When Cd1 Cu2 S1 Se3 Si1 in Cm is calculated with HLE16, the electron band mass is 0.23 m_e.
When BaIrSO in P21/m is calculated with PBEsol, the volume per atom is 20.0 Å3/atom.
We ran PET-OMat-S (machine-learned potential) on neutral Kr at an interstitial site in thallium tin trichloride (TlSnCl3) in P-1 (vs. pure elements, 30 atoms/cell) (remark: doubtful: it includes the strain energy of another functional's geometry) and found that its defect formation enthalpy ΔHf is 1.55 eV.
We ran BEEF-vdW on Cu1 Nb2 Ti1 in P4mm and found that its density of states N(E) averaged over approximately EF ± 0.2 eV is 0.971 states/eV per atom and its mean Fermi velocity ⟨vF⟩ is 3.273 10⁵ m/s.
When W2IrCo in P4/mmm is calculated with r2SCAN, the lattice parameter along the a axis is 3.810 Å and the lattice constant c is 3.841 Å.
When Fe incorporated on the Ni sublattice in Ba3 Ca1 Ni1 in R-3m (1-in-7 replacement) is calculated with HSE03, the density of states N(E) averaged over approximately EF ± 0.4 eV is 0.737 states/eV per atom, the spin polarization near the Fermi level is -0.50 %, the total spin magnetic moment of the cell is 1.83 μ_B and the maximum site-projected spin moment is 2.847 μ_B.
When a film, in (100) orientation, of Ag1 Fe2 Pd8 (thickness ≈ 13 Å, indices referred to the ordered cell, Ni substituted for the outermost Fe) is calculated with r2SCAN, the density of states N(E) averaged over approximately EF ± 0.2 eV is 0.678 states/eV per atom, the spin polarization near the Fermi level is -37.18 % and the maximum site-projected spin moment is 3.553 μ_B.
When Ag3 Cu3 Sb2 Sn2 in Pm is calculated with optB88-vdW (remark: doubtful: it includes the strain energy of another functional's geometry), the ΔH_mix relative to Ag3SnSb (P21/m) and Cu3SnSb (P21/m) is 9.199 meV/atom.